Computed values

Task: estimate the PBEsol result for ScZr3O (Pm-3m).
Answer: Poisson's ratio from the Hill-averaged bulk and shear moduli 0.283, speed of sound (longitudinal, polycrystalline) 5.854 km/s, transverse acoustic velocity v$_T$ in polycrystalline form 3.221 km/s and θ$_D$^el 406.5 K

Q: What does r²SCAN give for Pt$_4$RuFe$_3$ (No. 139) (remark: not the ground state)?
A: The Poisson's ratio from the Hill-averaged bulk and shear moduli is 0.295, the speed of sound (longitudinal, polycrystalline) is 4.981 km/s, the transverse acoustic velocity v$_T$ in polycrystalline form is 2.686 km/s and the θ$_D$^el is 369.6 K.